PBE gives the (100) OsSnS surface in Pmn2₁, #31 (slab thickness = 6.1 Å) an E_vac − E_CBM of 4.19 eV.
PBEsol gives the (010) GeSiO₄ surface in Cmmm, #65 (slab thickness = 15.3 Å) an E_vac − E_CBM of 5.54 eV.
LDA predicts that the (0001) SnGe surface in P6̄m2, #187 (7.2-Å-thick slab passivated with hydrogen) has an E_vac − E_CBM of 4.24 eV.
vdW-DF gives the (010) CdAl₂SnSb₄ surface in Cm, #8 (slab thickness = 4.5 Å) an E_vac − E_CBM of 3.86 eV.
LDA predicts that a two-dimensional (2D) nanosheet of ScSb₃Se₂Te₄ (remark: doubtful) has an E_vac − E_CBM of 4.10 eV.
HSE06@PBE gives the (010) surface of Zn3S2Se in Imm2 (17.3 Å film) an E_vac − E_CBM of 3.53 eV.
Experiment gives CaO (Fm-3m) an electron affinity of 1 eV. PBE+D3(BJ) predicts that the (110) rock-salt CaO surface (slab thickness = 5.1 Å) has an E_vac − E_CBM of 1.90 eV.
PBE gives the (0001) Sr₃GaN₃ surface in P6₃/m, #176 (slab thickness = 10.7 Å) an E_vac − E_CBM of 2.63 eV.
HSEsol predicts that the (010) Ga₂AlAs₂Sb surface in Imm2, #44 (slab thickness = 8.3 Å) has an E_vac − E_CBM of 3.92 eV.
Measurements on SiO2 (amorphous) find an electron affinity of 0.9 eV (300 K, approximate). PW91 gives a (001) slab of stishovite (SiO₂) in P4₂/mnm, #136 (slab thickness = 8.1 Å) an E_vac − E_CBM of 4.50 eV.
HSE06@PBE gives the (010) LaSeBr surface in Pnma, #62 (slab thickness = 9.0 Å) an E_vac − E_CBM of 3.49 eV.
As measured, In2O3 (Ia-3) has an electron affinity of 4.5 eV. vdW-DF2 predicts that the (001) In₂O₃ surface in C2/m, #12 (slab thickness = 19.8 Å) has an E_vac − E_CBM of 6.06 eV.
PBE gives a sheet of BiScInSbTe6 an E_vac − E_CBM of 4.91 eV.
RPBE predicts that the (100) SnSiO₄ surface in Pmn2₁, #31 (slab thickness = 7.5 Å) has an E_vac − E_CBM of 5.81 eV.
LDA predicts that the (100) Ga₅P₄As surface in Imm2, #44 (slab thickness = 3.9 Å) has an E_vac − E_CBM of 3.89 eV.
Measurements on ZnSe (F-43m) find an electron affinity of 4.09 eV (300 K). PBEsol gives the (112̄0) wurtzite ZnSe surface (slab thickness = 4.0 Å) an E_vac − E_CBM of 3.26 eV.